First-principles data

- LuTiO3Cl [#12], +0.8% (010) biaxial strain: DFT-PBE longest Lu bond length in the first coordination shell 2.429 Å, (010) out-of-plane strain -0.547 %